formula	symmetry	case	method	remark	defect formation energy [eV]
orthorhombic Sc4PdGa3	Pmm2, #25	neutral interstitial C atom (C_i), 32-atom cell, from the pure elements	GAM	doubtful: it includes the strain energy of another functional's geometry	1.2
rhombohedral SrCo4O8	R-3m, #166	neutral O vacancy (V_O) (site 1 of 2), 26-atom cell, from the pure elements	DFT (PBEsol)	-	2.6
rhombohedral InGa5AlAs7	R3m, #160	neutral As vacancy (V_As) (site 4 of 7), 42-atom cell, from the pure elements	GAM	doubtful: it includes the strain energy of another functional's geometry	2.4
Hf3C2Si	P63/mmc	neutral Hf vacancy (6-fold site), 36-atom cell, from the pure elements	HSE06 hybrid DFT	doubtful: it includes the strain energy of another functional's geometry	7.9
triclinic Ba2NiTe4O10Cl2	P-1, #2	neutral Te vacancy (V_Te) (3-fold site), 38-atom cell, from the pure elements	DFT (PBEsol)	-	5.3
trigonal La3Rh2PtSn3	P31m, #157	neutral Sn-on-Rh antisite (Sn_Rh), 27-atom cell, from the pure elements	BEEF-vdW	doubtful: it includes the strain energy of another functional's geometry	1.4
trigonal ordered HfS0.75Se0.75Te0.5	P3m1, #156	neutral Hf vacancy (V_Hf) (site 3 of 4), 36-atom cell, from the pure elements	r²SCAN+D3(BJ)	-	4.9
monoclinic Y4AgSeS2	P2/m, #10	neutral Se-on-S antisite (Se_S) (site 1 of 2), 32-atom cell, from the pure elements	MACE-MPA-0 (machine-learned potential)	-	0.5
monoclinic Hf7TaC6N2	Cm, #8	neutral C vacancy (V_C) (site 4 of 6), 48-atom cell, from the pure elements	PET-OMAD-S (machine-learned potential)	-	1.3
tetragonal YRhPtSi2	I-4m2, #119	neutral Rh self-interstitial (Rh_i), 25-atom cell, from the pure elements	HSE06 hybrid DFT	doubtful: it includes the strain energy of another functional's geometry	1.3
orthorhombic ordered GaP0.125As0.875	Pmm2, #25	neutral As-on-Ga antisite (As_Ga) (site 5 of 5), 32-atom cell, from the pure elements	PET-OMAD-S (machine-learned potential)	-	1.9
hexagonal ordered Ge0.75Si0.25C	P-6m2, #187	neutral Ge vacancy (V_Ge) (site 1 of 2), 32-atom cell, from the pure elements	optB88-vdW	doubtful: it includes the strain energy of another functional's geometry	6.4
orthorhombic Mg3ZrAu2	Pmc21, #26	neutral Au-on-Mg antisite (Au_Mg) (next to 5 Au, 4 Mg and 4 Zr), 24-atom cell, from the pure elements	r2SCAN meta-GGA	doubtful: it includes the strain energy of another functional's geometry	-0.2
trigonal VCl3	P-31m, #162	neutral vanadium vacancy (Vac_V), 24-atom cell, V-rich	PET-OMat-S+D3(BJ) (machine-learned potential)	-	3.2
In4Al3P6As	P1	neutral In vacancy (site 1 of 4), 28-atom cell, from the pure elements	DFT (PBEsol)	doubtful: it relaxed to a cell whose proportions differ from the given one's by over 8%	4.1
MgCo6SbAs3	P-6m2	neutral Mg-on-Co antisite (4-fold site), 33-atom cell, from the pure elements	DFT (PBEsol)	-	1.2
tetragonal MoSn5	I4/mcm, #140	neutral Mo-on-Sn antisite (Mo_Sn) (9-fold site), 24-atom cell, Mo-rich	SevenNet-l3i5 (machine-learned potential)	-	0.8
monoclinic YLuNb2O8	P2, #3	neutral O vacancy (V_O) (site 4 of 4), 24-atom cell, from the pure elements	LAK	doubtful: it includes the strain energy of another functional's geometry	6.2
hexagonal LaAg3Zn2	P6/mmm, #191	neutral Ag vacancy (V_Ag), 36-atom cell, from the pure elements	r2SCAN meta-GGA	-	1.0
tetragonal Hf2TiTaN	P4/mmm, #123	neutral Ta vacancy (V_Ta), 40-atom cell, from the pure elements	DFT (PBEsol)	-	1.8
tetragonal LiYB4H16	P-42m, #111	neutral H vacancy (V_H) (site 1 of 3), 44-atom cell, from the pure elements	HSE06+D3(BJ)	doubtful: it includes the strain energy of another functional's geometry	2.0
rhombohedral MgLaPd2	R-3m, #166	neutral Pd vacancy (V_Pd), 64-atom cell, from the pure elements	r²SCAN+SOC	doubtful: it includes the strain energy of another functional's geometry	1.5
trigonal Ba3Fe2BiO9	P-3m1, #164	neutral Ba vacancy (V_Ba) (site 1 of 2), 30-atom cell, from the pure elements	r²SCAN+rVV10	doubtful: it includes the strain energy of another functional's geometry	9.8
AlB2-type YbB2	-	neutral interstitial He atom (He_i), 54-atom cell, B-rich	r2SCAN meta-GGA	doubtful	2.7